DFT results

Within vdW-DF2, trigonal NiCdSn2 (P-3m1, no. 164) is found to have a near-Fermi-level density of states (DOS, window half-width ≈ 0.2 eV) of 0.531 states/eV per atom and a mean Fermi speed of 6.649 10⁵ m/s. Within GGA-PBE, the tetragonal Ni3Fe(100) surface (I4/mmm, no. 139) (3.5 Å film) is found to have a near-Fermi-level density of states (DOS, window half-width ≈ 0.2 eV) of 1.300 states/eV per atom, a spin polarization near the Fermi level of -65.56 % and a maximum spin magnetic moment on a single atom of 3.011 μB. Within GGA-PBEsol, the monoclinic CSi4(010) surface (C2/m, no. 12) (5.2 Å film) is found to have a near-Fermi-level density of states (DOS, window half-width ≈ 0.2 eV) of 0.294 states/eV per atom. Within r²SCAN, the tetragonal TiCd(100) surface (P4/nmm, no. 129) (4.3 Å film) is found to have a near-Fermi-level density of states (DOS, window half-width ≈ 0.2 eV) of 1.174 states/eV per atom.